Calculated properties

Within PBE, Al2Ga2CO4 (space group Cc, monoclinic) (remark: doubtful: it includes the strain energy of another functional's geometry) is found to have a mixing energy relative to Al4CO4 and Ga4CO4 in the Cmc21 structure of -12.23 meV/atom.